First-principles data

Task: estimate the DFT-r2SCAN result for Ge2O7SrTi in C2.
Answer: C11 249 GPa, C12 74.3 GPa, C13 100 GPa, C22 145 GPa, C23 100 GPa and C33 210 GPa

Q: What does r2SCAN+rVV10 give for TlCuSnTe3 in P21/m?
A: The electronic density of states N(E_F) with SO coupling is 0.40 per eV per atom.

Task: estimate the r2SCAN+rVV10 result for TaNb2VTe8 (tantalum niobium vanadium telluride) in R3m.
Answer: d(log moment)/d(log volume) 1.54 and incompressibility K 28.9 GPa

Q: What does DFT-r2SCAN give for Mg6ZnIn intermetallic in P4/mmm?
A: The unscreened intraband plasma energy is 7.86 eV, the energy of the lowest plasmon mode is 11.35 eV, the −ε_1/ε_2 at 633 nm is 2.6, the solar-weighted absorptance of an optically thick sample is 14 %, the light transmittance τ_v of a 10 nm layer is 22 % and the hyperbolic window width is 0.00 eV.

Q: What does r2SCAN+rVV10 give for KTl2Br4 (potassium thallium bromide) in P2/m?
A: The formation energy per atom is -1.1 eV per atom.

Task: estimate the DFT-r2SCAN result for Y4InGa12 intermetallic in Im-3m.
Answer: modulus of rigidity (G) 23.0 GPa, tensile modulus 62.5 GPa, Poisson ratio 0.36, density 6.49 g cm⁻³, incompressibility K 73.0 GPa and A_U 1.2

Task: estimate the DFT-r2SCAN result for MgNi6Si6 (magnesium nickel silicide) in P6/mmm.
Answer: nickel 3d density of states at the Fermi energy per eV per nickel atom 0.42 and silicon 3p density of states at the Fermi energy per eV per silicon atom 0.24

Q: What does DFT-r2SCAN give for LaTc4Ge2 (lanthanum technetium germanide) in Cmmm?
A: The average Bader charge of La is 1.55 e, the average Bader charge of Tc is -0.04 e and the average Bader charge of Ge is -0.69 e.